Calculations on Cs2CdHgSb2 [P-6m2, no. 187] with r²SCAN yield a ΔE_f of -0.51 eV per atom.
Calculations on NaAgF6 [R-3] (-1% uniaxial strain along [1-100]) with SevenNet-l3i5 (machine-learned potential) yield a strain energy E_s of 0.014 meV atom⁻¹ and a uniaxial stress (tension positive) of -0.032 GPa.
Calculations on ZrSn2S2Se4 [P3m1] (-1.2% uniaxial strain along [0001]) with MACE-MPA-0+D3(BJ) (machine-learned potential) yield a strain energy E_s of 0.363 meV atom⁻¹ and a uniaxial stress (tension positive) of -0.406 GPa.
Calculations on rock-salt CaO [Fm-3m] (+1.8% shear strain between [110] and [001]) with GGA-PBEsol yield a strain energy E_s of 1.060 meV atom⁻¹ and a shear stress of 1.393 GPa.
Calculations on CaAl2Ga2O7 [P-1, no. 2] with r2SCAN+D3(BJ)-ATM (remark: doubtful: it includes the strain energy of another functional's geometry) yield an excess enthalpy over a mechanical mixture of C2/c CaGa4O7 and C2/c CaAl4O7 of 2.921 meV atom⁻¹.
Calculations on α-SrSiO3 [C2/c, no. 15] (+0.8% biaxial strain parallel to (100)) with r²SCAN yield a lowest optical phonon frequency at Γ (imaginary shown as negative) of 87.48 cm^-1.
Calculations on ZrAuGa2 [P4/mmm, no. 123] with DFT-LDA yield a ΔE_f of -0.60 eV per atom.
With r²SCAN, we obtain for W2NbCN2 [Imm2, no. 44] (in the Ta2NbCN2 lattice) a mean NN distance of 2.066 Å and an average W-site bond length (first coordination sphere) of 2.126 Å.